First-principles data

Calculations on an O dangling bond (backed by one Hf) with added H near the interface of amorphous HfO2 on monolayer WSe2 (z = 1.3 Å into amorphous HfO₂, with z = 0 at interface 1) with HSE06+D3(BJ) (remark: one site in one model; includes a wider rearrangement of the stack; the defect moves or rebonds away from this site; a lower structure may be missing; not checked against measurements) yield a binding energy (positive if bound) relative to interstitial H 5.3 Å into the amorphous HfO2 (Fermi level at the VBM of monolayer WSe2) of 2.06 eV.